DFT results

At the r2SCAN level, RbCrUO9N in P21/c shows a V_zz at the Rb nucleus of 3.14 ×10²¹ V/m², an asymmetry parameter of the electric field gradient at Rb of 0.63, an absolute value of the nuclear quadrupole coupling constant of rubidium of 10.1 MHz, a highest nuclear quadrupole resonance frequency of rubidium of 5.39 MHz, a V_zz at the Cr nucleus of -1.11 ×10²¹ V/m² and an asymmetry parameter of the electric field gradient at Cr of 0.88.
According to r2SCAN+U, CaMg30FeO32 in P4/mmm has a V_zz at the Ca nucleus of 0.35 ×10²¹ V/m², an asymmetry parameter of the electric field gradient at Ca of 0.00, an absolute value of the nuclear quadrupole coupling constant of calcium of 0.346 MHz, a highest nuclear quadrupole resonance frequency of calcium of 0.074 MHz, a V_zz at the Fe nucleus of 12.9 ×10²¹ V/m² and an asymmetry parameter of the electric field gradient at Fe of 0.00.